Computed values

compound & symmetry & system & functional & remark & result & experimental value \\
\hline
TaYN$_{2}$O & Pmc2$_{1}$, No. 26 & - & DFT (PBEsol) & - & volume per atom 12.8 Å3/atom & - \\
Al$_{2}$Ni & - & (100) slab, around 13 Å thick, {111} surface in the parent cubic setting, substitutional Ga on the outermost Al sites & DFT-LDA & - & E$_{vac}$ − E$_{F}$ 4.73 eV & - \\
Ag$_{3}$KTe$_{2}$ & C2/m, No. 12 & - & r2SCAN meta-GGA & - & calculated minimum direct band gap 0.648 eV & - \\
Ir$_{2}$MnHf$_{3}$ & P4/mmm, No. 123 & neutral Ir antisite on the Mn site, 24 atoms/cell & HSE06 hybrid DFT & - & DOS near E$_{F}$ (about ±0.4 eV) 0.406 states/eV per atom & - \\
GaAu$_{2}$BaGe & I$\bar{4}$m2, No. 119 & In dopant on a Ga site, 20% In-doped & DFT (PBEsol) & - & DOS near E$_{F}$ (about ±0.4 eV) 0.482 states/eV per atom & - \\
Al$_{2}$InAs$_{3}$ & Pmn2$_{1}$, No. 31 & (100)-oriented surface, thickness t = 6.2 Å & r2SCAN meta-GGA & - & specific surface energy 0.78 J m-2 & - \\
CuAgRb$_{2}$Br$_{4}$Cl$_{2}$ & I4/mmm, No. 139 & neutral H in an interstitial position, 40 atoms/cell & r2SCAN meta-GGA & - & largest displacement magnitude among host-lattice atoms 0.953 angstrom & - \\
Ni$_{2}$BaSi & Pmmn, No. 59 & (100)-oriented surface, thickness t = 4.0 Å & DFT (PBEsol) & doubtful & DOS near E$_{F}$ (about ±0.2 eV) 0.491 states/eV per atom & - \\
W$_{3}$TaS$_{7}$Se & Cm, No. 8 & Br dopant on a S site (site 2 of 7), 1/14 substitution & HSE06+D3(BJ) & doubtful: the average over energy may be far from the value at the Fermi level itself, and can even change the other way & DOS near E$_{F}$ (about ±0.4 eV) 0.119 states/eV per atom & - \\
alpha-gallium oxide & - & (0001)-oriented surface, thickness t = 9.0 Å & r2SCAN meta-GGA & - & calculated VBM–CBM gap 3.50 eV & bulk Ga2O3 (α, corundum, R-3c): band gap 5.1 eV \\
Ir$_{3}$TeS & R3, No. 146 & - & HSE06 hybrid DFT & - & DOS near E$_{F}$ (about ±0.4 eV) 0.468 states/eV per atom & - \\
K$_{2}$H$_{2}$MnOF$_{5}$ & P2$_{1}$/m, No. 11 & neutral O-site vacancy, 44 atoms/cell & revPBE0 & not the ground state & calculated energy gap between occupied and unoccupied states 3.987 eV; net μ$_{spin}$ per cell 16 μ_B; largest atomic spin magnetic moment 3.471 μ_B & - \\
SnTiSSe$_{3}$ & P3m1, No. 156 & neutral Sn-site vacancy (next to 3 S and 3 Se), 36-atom supercell, elemental reference states & HSE06+D3(BJ) & doubtful: it includes the strain energy of another functional's geometry & E$_{form}$ 2.30 eV & - \\
Na2CdBr4 & Cmmm & Rb substituting for Na, 1 in 8 & HSE06 hybrid DFT & doubtful: it includes the strain energy of another functional's geometry & ΔE$_{sub}$ -0.07 eV & - \\
Ca5Mg & P-6m2 & - & DFT (PBEsol) & - & volume per atom 37.8 Å3/atom & - \\
MnCaF$_{6}$ & Fm$\bar{3}$m, No. 225 & (001)-oriented surface, thickness t = 12.1 Å & MS-B86bl & - & net spin moment 0.38 μB per atom & - \\